Simulation summary

GdY2Sc2ZrO8(O2)2 (space group Cm, no. 8) by PBE0 => formation enthalpy -3.03 eV atom⁻¹
RbGa4O(OH)3F8 (space group P1, no. 1) by r2SCAN meta-GGA => volumetric mass density 3.69 g/cc, signed distance to the hull of all other phases (positive above) 50 meV atom⁻¹, E_coh per atom 4.20 eV atom⁻¹
K6Tl3Hg10VS20 (space group C2) by HSE06 hybrid DFT => calculated energy band gap 1.51 eV
C14 LuMg2 by r2SCAN meta-GGA => bulk modulus K 48 GPa
K3BiO3 (space group I-43m, no. 217) by r2SCAN+rVV10 => volumetric mass density 4.18 g/cc, signed distance to the hull of all other phases (positive above) -80 meV atom⁻¹, E_coh per atom 3.53 eV atom⁻¹
ZrCoZn2 (space group I4/mmm, no. 139) by r2SCAN meta-GGA => atomic volume 14.9 Å3/atom
RbYMnTe3 (space group Cmcm, no. 63) by r2SCAN+rVV10 => site magnetic moment (max.) 4.25 μB, magnetisation μ_0M 0.00 T, FM stabilisation energy against the most favourable competing order -61 meV per magnetic atom
ScSb5O14 (space group P21) by r2SCAN meta-GGA => atomic volume 11.6 Å3/atom
calcium gallate (space group Cmcm, no. 63) by G0W0 with spin-orbit coupling => calculated energy band gap 4.97 eV
AgTe (space group P-3m1, no. 164), (11-21)-oriented surface by r2SCAN+D4 (remark: perhaps lowered by a distortion) => surface energy σ 0.16 J m⁻²
zirconium monoarsenide (space group Cmcm, no. 63), (110)-oriented surface by r2SCAN meta-GGA => surface energy σ 0.93 J m⁻²
Ba6RuSb2 (space group Fm-3m, no. 225) by r2SCAN+rVV10 => volumetric mass density 5.60 g/cc, E_coh per atom 3.45 eV atom⁻¹, DOS at E_F 0.432 per eV per atom